Calculated properties

Calculations on substitutional calcium on the hafnium site paired with substitutional titanium on the hafnium site (Ca_Hf–Ti_Hf) in monoclinic HfO2 (P21/c) (lowest formation energy configuration for each q) with DD-r²SCAN (remark: the pair may not be bound; the supercell may bias an open shell's anisotropy; not checked against measurements) yield a linear strain dependence of the formation energy under in-plane biaxial tension on (001), defect charge -3, Fermi level pinned at the valence band edge of -216 meV/% and a rate of change of formation energy with axial tensile strain, stress applied along [100] only, charge -3, electron chemical potential at the valence band maximum of -179 meV/%. Calculations on Al on Sn's site next to Zn on Sn's site in rutile SnO2 (P42/mnm) (in its lowest form at each charge) with HSE06 (remark: the supercell may bias an open shell's anisotropy; not checked against measurements) yield a linear strain dependence of the formation energy under in-plane biaxial tension on (001), defect charge -2, Fermi level pinned at the valence band edge of 16 meV/% and a rate of change of formation energy with axial tensile strain, stress applied along [100] only, charge -2, electron chemical potential at the valence band maximum of 3 meV/%. With DD-r²SCAN, we obtain for La on Ca's site next to La on Ca's site in CaF2 (Fm-3m) (in its lowest form at each charge) (remark: the supercell may bias an open shell's anisotropy; not checked against measurements) a biaxial strain coefficient of the defect formation energy ((001) plane, tensile positive), lowest value over all orientations, charge state +1, Fermi energy at the valence-band edge of -201 meV/%, a (dE_f/dε_∥)_max over orientations, (001) biaxial strain, tension positive, q = +1, E_F = E_VBM of -151 meV/%, a strain derivative of the defect formation energy for uniaxial stress along [110] (tensile strain positive), charge state +1, E_F at the VBM, minimum over defect orientations of -58 meV/% and a max. dE_f/dε over orientations (uniaxial stress ∥ [110], tensile ε > 0, q = +1, E_F = E_VBM) of -26 meV/%. With HSE06, we obtain for Sr on Hf's site next to W on Hf's site in HfZrO4 (Pc) (an ordered alloy, in its lowest form at each charge) (remark: the supercell may bias an open shell's anisotropy; not checked against measurements) a linear strain dependence of the formation energy under in-plane biaxial tension on (001), defect charge -2, Fermi level pinned at the valence band edge of -200 meV/% and a rate of change of formation energy with axial tensile strain, stress applied along [100] only, charge -2, electron chemical potential at the valence band maximum of -15 meV/%. With HSE06, we obtain for Si on Hf's site next to a vacancy of Hf in HfSiO4 (I41/amd) (in its lowest form at each charge) (remark: the supercell may bias an open shell's anisotropy; not checked against measurements) a slope of the defect formation energy versus biaxial strain in the (001) plane (tensile positive) for charge state 0 of 23 meV/%, a strain derivative of the defect formation energy for uniaxial stress along [100] (tensile strain positive), charge state 0, minimum over defect orientations of -37 meV/% and a highest slope of formation energy vs. tensile strain among defect orientations, uniaxial stress along [100], charge 0 of 59 meV/%. Calculations on substitutional boron on the silicon site paired with substitutional boron on the silicon site (B_Si–B_Si) in orthorhombic Si2N2O (Cmc21) (lowest formation energy configuration for each q) with HSE06 (remark: the supercell may bias an open shell's anisotropy; not checked against measurements) yield a linear strain dependence of the formation energy under in-plane biaxial tension on (001), defect charge -1, Fermi level pinned at the valence band edge of 273 meV/% and a rate of change of formation energy with axial tensile strain, stress applied along [100] only, charge -1, electron chemical potential at the valence band maximum of 95 meV/%. With DD-r²SCAN, we obtain for substitutional silicon on the zirconium site paired with substitutional silicon on the zirconium site (Si_Zr–Si_Zr) in monoclinic ZrO2 (lowest formation energy configuration for each q) (remark: the supercell may bias an open shell's anisotropy; not checked against measurements) a linear strain dependence of the formation energy under in-plane biaxial tension on (001), defect charge +1, Fermi level pinned at the valence band edge of 356 meV/% and a rate of change of formation energy with axial tensile strain, stress applied along [100] only, charge +1, electron chemical potential at the valence band maximum of 137 meV/%. With DD-r²SCAN, we obtain for substitutional carbon on the aluminum site paired with substitutional gallium on the aluminum site (C_Al–Ga_Al) in alpha-Al2O3 (R-3c) (lowest formation energy configuration for each q) (remark: the supercell may bias an open shell's anisotropy; not checked against measurements) a linear strain dependence of the formation energy under in-plane biaxial tension on (001), defect charge +2, Fermi level pinned at the valence band edge of 112 meV/%, a strain derivative of the defect formation energy for uniaxial stress along [100] (tensile strain positive), charge state +2, E_F at the VBM, minimum over defect orientations of 28 meV/% and a max. dE_f/dε over orientations (uniaxial stress ∥ [100], tensile ε > 0, q = +2, E_F = E_VBM) of 45 meV/%. Calculations on substitutional nitrogen on the oxygen site paired with a vacant oxygen site (N_O–Va_O) in cubic Sc2O3 (Ia-3) (lowest formation energy configuration for each q) with r2SCAN (remark: the supercell may bias an open shell's anisotropy; not checked against measurements) yield a min. slope of formation energy vs. (001) biaxial tensile strain across orientational variants of the defect, charge 0 of -41 meV/%, a max. slope of formation energy vs. (001) biaxial tensile strain across orientational variants of the defect, charge 0 of -27 meV/%, a strain derivative of the defect formation energy for uniaxial stress along [110] (tensile strain positive), charge state 0, minimum over defect orientations of -32 meV/% and a highest slope of formation energy vs. tensile strain among defect orientations, uniaxial stress along [110], charge 0 of 0 meV/%. Calculations on substitutional zinc on the copper site paired with the hydrogen interstitial (Zn_Cu–H_i) in cuprite (Cu2O) (lowest formation energy configuration for each q) with HSE06 (remark: the supercell may bias an open shell's anisotropy; not checked against measurements) yield a biaxial strain coefficient of the defect formation energy ((001) plane, tensile positive), lowest value over all orientations, charge state +1, Fermi energy at the valence-band edge of -29 meV/%, a (dE_f/dε_∥)_max over orientations, (001) biaxial strain, tension positive, q = +1, E_F = E_VBM of 23 meV/%, a strain derivative of the defect formation energy for uniaxial stress along [110] (tensile strain positive), charge state +1, E_F at the VBM, minimum over defect orientations of -13 meV/% and a max. dE_f/dε over orientations (uniaxial stress ∥ [110], tensile ε > 0, q = +1, E_F = E_VBM) of 17 meV/%. With DD-r²SCAN, we obtain for substitutional calcium on the gallium site paired with substitutional titanium on the gallium site (Ca_Ga–Ti_Ga) in β-Ga2O3 (C2/m) (lowest formation energy configuration for each q) (remark: the supercell may bias an open shell's anisotropy; not checked against measurements) a linear strain dependence of the formation energy under in-plane biaxial tension on (001), defect charge +1, Fermi level pinned at the valence band edge of -264 meV/% and a rate of change of formation energy with axial tensile strain, stress applied along [100] only, charge +1, electron chemical potential at the valence band maximum of -59 meV/%. Calculations on substitutional aluminum on the silicon site paired with the sodium interstitial (Al_Si–Na_i) in low quartz (SiO2) (lowest formation energy configuration for each q) with HSE06 (remark: the supercell may bias an open shell's anisotropy; not checked against measurements) yield a linear strain dependence of the formation energy under in-plane biaxial tension on (001), defect charge +1, Fermi level pinned at the valence band edge of -122 meV/%, a strain derivative of the defect formation energy for uniaxial stress along [100] (tensile strain positive), charge state +1, E_F at the VBM, minimum over defect orientations of -87 meV/% and a max. dE_f/dε over orientations (uniaxial stress ∥ [100], tensile ε > 0, q = +1, E_F = E_VBM) of -4 meV/%.